crystal; space group; case; theory; work function Φ [eV]
HfNb₂Si₂; P4/mbm, No. 127; (100) face, 10.2 Å film; r2SCAN+SOC; 4.11
LaCo₂Ga₅; Immm, No. 71; (010) face, 10.2 Å film; BEEF-vdW; 4.20